Computed values

- F on N's site near the interface of SiO2 on the polar faces of GaN, 3.2 Å into the GaN from interface 1, the Ga face, (0001), of GaN against SiO2: HSE06 (remark: one site in one model; this method missed its lab check) ε(+2/0) − E_VBM, GaN 2.52 eV
- amorphous oxide with a metal composition of In:Ga:Zn = 1:2:1, O atom (bonded to 1 In and 2 Ga at 1.85 to 2.19 Å), defect-free, melt-quenched sample 5: r2SCAN with semicore states (remark: such values missed their lab check; a learned potential made the glass) ¹⁷O quadrupole coupling constant (C_Q) -3.68 MHz
- rhombohedral LaAlO3 (R-3c), N on O's site next to N on O's site, charge +2, C1 symmetry: r²SCAN d(N–N) at the defect 1.282 Å, total spin magnetic moment 2 μ_B
- clean (100) surface of germanium with p(2×2) ordering of buckled dimers, N atom (bonded to 2 C and Si) of intact adsorbed SiH(NMe2)3, at a coverage of 0.78/nm²: PBEsol ΔSCF on r2SCAN+rVV10 geometries (remark: not checked against measurements) ΔBE(N 1s) vs. N bonded to 2 C and Si in SiH(NMe2)3(g) 0.95 eV
- initially bare amorphous InGaZnO4, then with 6.0 HCl per nm² added, recoil ejection of ZnCl from the surface, ZnCl launched outward along the surface normal with 4.814 eV, all its atoms at one velocity, 1 Zn-O and 2 Zn-Cl surface bonds, Zn 1.76 Å below the highest atom, 1.16 nm² cell at 0 K, single run, the outgoing fragment being the kicked atoms with any ligands still hanging on, minus any that broke away: r2SCAN molecular dynamics (remark: may be off, as the trajectory didn't conserve energy well; a learned potential made the glass) rise of the departing fragment at 17.8 fs 0.53 Å, rise of the departing fragment at 35.8 fs 1.02 Å, rise of the departing fragment at 55.3 fs 1.50 Å, rise of the departing fragment at 79.3 fs 2.03 Å, rise of the departing fragment at 106.3 fs 2.52 Å, rise of the departing fragment at 139.3 fs 3.02 Å
- cubic Y2O3 (Ia-3), Hf on Y's site next to a vacancy of O, charge 0, spin 1/2, on the Y site with 6 O at a mean 2.28 Å, about C1 symmetry, nucleus: O with 4 Y at 2.23 to 2.26 Å, 2.24 Å from the atom with the most spin: r2SCAN on HSE06 geometries electric quadrupole interaction constant eQV_zz/h of O-17 -0.78 MHz, local spin population from Voronoi analysis 0.055 electrons
- In-Ga-O in the amorphous phase (In:Ga at. ratio 1:2), O atom (bonded to 1 In and 2 Ga; 2.84 Å from the defect) at an O vacancy (charge +2; the missing O was bonded to 2 In and 1 Ga; nearest metals Ga at 2.1 Å, In at 2.2 Å, In at 2.4 Å, Ga at 2.9 Å and Ga at 3.4 Å): HSE06 on r2SCAN geometries (remark: such values missed their lab check; a learned potential made the glass) ¹⁷O quadrupole coupling constant (C_Q) 4.91 MHz
- Ir(111), with a quarter layer of O in fcc hollows (2×2), band of the bend of CH bonded to two C and Ru (the 5th highest in wavenumber of 6 such; 2 modes per cell) at the reacting site after the step RuCp2 → Ru(C5H5)* + C5H5*, 1.0 nm² surface cell: GGA-PBEsol (remark: not checked against measurements; the product may have lower forms) IR band intensity per simulation cell (electric field along the surface normal) 0.7 km/mol
- reaction Ru(tmm)(CO)3* → Ru(tmm)(CO)2* + CO* on Al-terminated RuAl(100) precovered with 14.9 Al per nm², 1.61 nm² cell, tmm: trimethylenemethane: harmonic transition-state theory on optB88-vdW//rev-vdW-DF2 (remark: the same calculation in rev-vdW-DF2 missed its lab check on clean surfaces' barriers; the saddle has no imaginary mode on a rigid slab; the surface itself rearranges; the layer is metastable; may be too fast, as any rise to the separated fragments isn't counted) log10 of the reaction probability per incident gas molecule at 300 °C 0.0
- gas-phase dissociative electron attachment e⁻ + Co(CO)2(NO)(SMe2) → Co(CO)2(SMe2) + NO⁻: B2GP-PLYP-D3(BJ)//ωB97X-D3(BJ) (remark: not checked against measurements; spin-contaminated) thermodynamic threshold (T = 0 K) 1.89 eV
- Q³ α-cristobalite SiO2(101) surface (4.9 SiOH nm⁻²), band of the bend of CH bonded to two C and Ru (the 6th highest in wavenumber of 8 such; one mode per cell) at the reacting site after the step Ru(chd)(CO)3 → Ru(chd)(CO)2* + CO (chd = 1,3-cyclohexadiene), 1.6 nm² surface cell: rev-vdW-DF2 (remark: such values missed their lab check in r2SCAN+rVV10; the product may have lower forms) harmonic normal-mode frequency 943 cm⁻¹
- hexagonal lanthanum oxide, N–Zr complex (NO–ZrLa), charge state +3, 4-fold coordinated O site, C1 symmetry: HSE06 at r2SCAN's lattice N–O bond length at the defect 1.353 Å
- C54-type TiSi2(001), clean and reconstructed, after F adsorption at 0.6 nm⁻², removal of one surface atom as Ti(g), 1.57 nm² supercell: RPBE//r2SCAN+rVV10 (remark: not checked against measurements; a rebuilt layer, which a real surface needn't reach; an upper bound) ΔE_rem (minimum over sites found, any ligands supplied by the surface) 6.45 eV
- cubic ZnS (F-43m) with I on 1.56% of the S sites (4.0×10²⁰ cm⁻³), periodic array of neutral dopants, at the undoped r2SCAN lattice, no spin-orbit coupling: TASK on r2SCAN geometries (remark: the same calculation in HSE06 missed its lab check) BM shift (undoped host, RBA, same electron density n) 0.703 eV, optical effective mass of the undoped host in the rigid-band approximation at the same electron concentration 0.399 mₑ, rigid-band unscreened plasma energy of the pristine host at equal electron density 1.17 eV
- β-Si3N4(0001) surface terminated with 6.0 NH2 and 6.0 NH per nm², gain peak (mostly the antisymmetric N-H stretch of hydrogen-bonded NH2 bonded to Si) in the infrared difference spectrum (after less before, reacting groups only, field normal to the surface, 20 cm-1 line width) of the step N-H* + Ru(EtCp)(dmpd) → N-Ru(EtCp)* + Hdmpd (dmpd = 2,4-dimethylpentadienyl), 1.5 nm² surface cell: r2SCAN+rVV10 (remark: such values missed their lab check in r2SCAN+rVV10; the product may have lower forms) harmonic normal-mode frequency 3561 cm⁻¹
- reaction CH3CH2I* → C2H5* + I* on Mo(110) with 1.1 toluene per nm² preadsorbed, supercell area of 1.75 nm²: rev-vdW-DF2 (remark: further bonds break past the saddle) C-I bond length in the transition state (breaking bond) 2.76 Å, absolute value of the transition-state imaginary frequency, frozen slab 73 cm⁻¹, net adsorbate charge at the transition state from Bader analysis -0.43 e, ZPE correction to Ea,fwd -0.11 eV
- tetragonal hafnium oxide (No. 137), cleavage along the (100) plane, tetragonal phase, cleaved across a 1.79 Å interplanar gap, both faces terminated by mixed Hf and O layers: r²SCAN (remark: on a k-mesh that may miss the band edges) theoretical Eg with the two halves rigidly pulled apart by 1.4 Å 3.48 eV, theoretical Eg with the two halves rigidly pulled apart by 1.9 Å 2.71 eV, theoretical Eg with the two halves rigidly pulled apart by 2.6 Å 2.18 eV, theoretical Eg with the two halves rigidly pulled apart by 3.6 Å 2.00 eV
- Ga-Zn-O in the amorphous phase (Ga:Zn at. ratio 1:2), Zn atom (bonded to 4 O; 3.15 Å from the defect) at interstitial H (charge -1; as H on metal; nearest metals Zn at 1.6 Å, Zn at 1.7 Å, Zn at 2.9 Å, Zn at 3.1 Å and Ga at 3.2 Å): r²SCAN (remark: not checked against measurements; a learned potential made the glass; usually not the lowest form at this charge; without the cell's charged background, about 0.2 eV higher per unit of positive charge; with the core hole its sign may differ) initial-state ΔBE(Zn 1s) vs. the Zn mean in the defect-free film 0.03 eV, defect-induced initial-state shift in the Zn 1s binding energy of the same atom 0.06 eV
- aqueous oxidation of the Ge-Ge bond of Ge(OGeH3)3-GeH3 (a cluster model of germanium under its native oxide) by H2O2, extra explicit H2O: 3, etchant: 1 mol/L, reaction type: multistep oxidation: LC-ωPBE-D3(BJ)/SMD//B3LYP-D4 (remark: this method missed its lab check; the change with temperature is unreliable; ωB97M-V's barriers for Ge and SiGe are far above those from measured etch rates) log10(k_Eyring/s⁻¹) per bond at 80 °C with 1 mol/L etchant -10.0
- β-gallium oxide (No. 12), interstitial Si atom (Si_{i}), q = +4: HSE06 (remark: rough, as a distortion around the defect is nearly unstable) k_stretch(Si–O) for the nearest O 24.4 eV/Å², bond-stretching force constant between silicon and each of its 2nd to 4th closest oxygen atoms 20.1 eV/Å²
- In:CdS in the wurtzite (P6₃mc) structure at [In] = 2.8×10²⁰ cm⁻³, i.e. 1.39% of the Cd sites, without spin-orbit coupling, r2SCAN+rVV10 cell size and shape kept as before doping, periodically spaced neutral dopants: TASK on r2SCAN geometries (remark: the same calculation in HSE06 missed its lab check) theoretical carrier-induced bandgap shift at matched electron density (undoped host, uniform neutralising background) -0.025 eV, optical band gap widening (undoped host, same electron concentration, jellium background) 0.642 eV, electron optical mass in the jellium-doped pure host at equal carrier density 0.330 mₑ, bare plasma frequency ωp of the dopant-free host with equally many electrons in jellium 1.08 eV
- wurtzite zinc oxide (No. 186), vacancy–H complex (Va_{Zn}–H_{i}), spin state with total moment 1 μB for defect charge 0 and 0 μB for defect charge -1: r2SCAN + one-dimensional multiphonon theory with HSE06 coupling (remark: depends on the cell's size; near or past the s-wave limit, so it only shows fast capture; such values missed their lab check badly, and real capture can be far faster) direct NMP hole capture cross section, 300 K, charge state -1 1.2e-13 cm²
- perovskite-type BaZrO3 with 1 Zr atom and 2 O atoms removed from a cell of 8 formula units, lowest-energy configuration found, zero stress, space group Pm, pseudocubic axes with a ≤ b ≤ c: LDA (remark: the same calculation in PBEsol on the r2SCAN+rVV10 structure missed its lab check) high-frequency dielectric constant along a 4.63, high-frequency dielectric constant along b 4.64, high-frequency relative permittivity parallel to the c axis 4.66
- V_OH defect (one H inside an O vacancy) in a-In-Ga-Zn-O with In:Ga:Zn = 10:1:1, average over 4 sites with 3 In around the site: HSE06 (remark: a learned potential made the glass; not checked against measurements; in r2SCAN it would probably ionise first at some sites) lowest single-jump barrier, M–H → M′–H, charge +1 1.87 eV
- substrate-free TiO2 film (tetragonal rutile, P42/mnm) with (110) orientation and 6 layers of cations, 2 × 1 lateral supercell, no passivation, Nd_Ti ×2 and V_O ×1 per 38 Å² cell, dopants in the mid-slab layers: r2SCAN+rVV10 (remark: not checked against measurements) mean effective co-ordination number of neodymium 7.05, mean Nd bond distance 2.417 Å, mean Bader charge qB of neodymium 2.20 e, distance between the two closest Nd atoms 3.75 Å, minimum distance between Nd and the oxygen vacancy 3.24 Å, average change in the vectors between bonded atoms far from any dopant 0.04 Å
- aqueous conversion of [MoO3(C6H5O3)(OH)]²⁻ (distorted octahedral, singlet, ligand bound by 1 carbonyl O and 1 phenolic O) to [MoO3(C6H5O3)(OH)(H2O)]²⁻ (octahedral, singlet, ligand bound by 1 phenolic O), balanced by liquid water; ligand, in any protonation state: maltolate: ωB97M-V/SMD//B3LYP-D4 with no outer waters (remark: not checked against measurements) standard free energy change ΔG° at 25 °C 17.3 kJ mol⁻¹
- uncharged 180° domain wall in an SnS-type monolayer of Sn2SeTe (Sn and Se above, Sn and Te below), domain period of 6 cells (two walls), walls started on rows of upper-side metal atoms: GGA-PBEsol (remark: not checked against measurements; the wall may be at a saddle, and functionals differ widely) DW energy EDW (negative if the striped state is preferred) 7.98 meV/Å, maximum polar displacement between domain walls normalized to the single-domain value 0.52
- (Y, W) co-doped TiO2 in the α-PbO2 structure (2 Y and 1 W on Ti sites per 16 f.u.), relaxed to zero stress, lowest-energy configuration sampled: HSE06 on r2SCAN+rVV10 geometries (remark: the same calculation in r2SCAN+rVV10 missed its lab check; the rutile cell can't hold a distortion that may lower it; the α-PbO2-type cell is partly reconstructed; these methods wrongly put other TiO2 phases below rutile; the α-PbO2-type cell's phonons weren't tested) energy relative to rutile -62.7 meV per formula unit
- Ru(PhEt)(chd) adsorbed on Ru(10-15) precovered with 5.9 O per nm², 1.69 nm² cell, PhEt: ethylbenzene, chd: 1,3-cyclohexadiene: rev-vdW-DF2 (remark: a bond is so stretched that an adsorbate may be little more than its pieces; the layer rearranges into a higher form than its reference, and a lower one may exist; the search may have missed a lower arrangement of the layer) net adsorbate charge (Bader partitioning of the electron density) -0.31 e, adsorption-induced work function shift Δφ -1.39 eV, highest-frequency harmonic mode of the adsorbate 3097 cm⁻¹
- the aqueous equilibrium [Hg(H2O)6]²⁺ + C6H5N3 ⇌ [Hg(C6H5N3)(H2O)5]²⁺ + H2O, ligand, in any protonation state: benzotriazole: ωB97M-V/SMD//B3LYP-D4 with no outer waters (remark: this method missed its lab check; the method's mean absolute error on like measurements is 9.3 log units) common logarithm of the equilibrium binding constant at 25 °C 2.4, ΔG°_rxn(25 °C) -13.6 kJ mol⁻¹
- gaseous Cr(OAc)3⁺, triplet, cation of: tris(acetato)chromium: ωB97X-D3(BJ) min. Cr-O distance (centre to ligand) 1.853 Å, longest Cr(center)–O(ligand) distance 2.002 Å, minimum bond angle θ(O–Cr–O) 67 deg, largest oxygen–chromium–oxygen bond angle 164 deg
- anatase titanium dioxide, Co incorporated on the Ti sublattice (CoTi), charge 0, spin 1/2, about C2v symmetry, nucleus: Ti with 6 O at 1.94 to 1.96 Å, 3.74 Å from the atom with the most spin, mean of 2 alike: r2SCAN on HSE06 geometries (remark: not checked against measurements; a lower, rearranged state exists) ⁴⁷Ti quadrupolar coupling constant 10.6 MHz